Calculated properties

r2SCAN+rVV10 predicts that pyrrole adsorbed on model SiOCH: methylated a-SiO2, 2.8 Si-CH3 nm⁻², 1.4 OH nm⁻² (1.45 nm² cell) (remark: one patch of a glass that a learned potential made; the slab may have a lower form) has an adsorption-induced dipole moment per cell, positive if its positive end points away from the surface of -0.04 e Å, a vibrational zero-point term in the adsorption energy of 0.04 eV and an entropy of adsorption in the harmonic approximation at 250 °C and 1 bar of -151 J/(mol K).